Computed values

With DFT (r2SCAN), we obtain for Mo-for-Co substitution at the coincidence-site-lattice interface of CoSi$_{2}$(111) (Si-terminated) and TaN(0001) (WC-type, Ta-terminated) (minimum-energy site, areal solute density 1/0.86 nm⁻², commensurate 7:12 surface cells, θ = 10.9°, ε(TaN) = -2.2%, -2.2%) (remark: an idealized interface, with no sites tried inside the TaN) a shortest Mo-Si distance from the solute of 2.45 Å, a shortest Mo-Ta distance from the solute of 2.73 Å, a shortest Mo-Co distance from the solute of 3.20 Å, a net Bader charge of the Mo solute of 0.08 e and a Voronoi cell volume of the Mo solute of 14.8 Å^3.